DFT results

compound  space group  functional  mean atomic volume [Å³ per atom]
CdTi2Mo  P4/mmm  DFT (LDA)  16.3
BSF  P21/m  HSE06+D3  15.8
CaCuPtSi2  I-4m2  MS1  16.7
Na2CdCl4  Cmmm  DFT (r2SCAN)  25.0